CoAuAl2 in P4/mmm, tetragonal / r2SCAN meta-GGA / total magnetic moment per atom: 0.00 μB per atom
Pd6SnTe2 in I4mm, tetragonal / r2SCAN meta-GGA / number of electrons in occupied 4d states per Pd atom: 9.3 / EF-referenced center of mass of the occupied Pd 4d partial DOS: -3.11 eV / number of electrons in occupied 5s states per Sn atom: 1.4 / EF-referenced center of mass of the occupied Sn 5s partial DOS: -8.09 eV / number of electrons in occupied 5p states per Sn atom: 2.5 / EF-referenced center of mass of the occupied Sn 5p partial DOS: -4.41 eV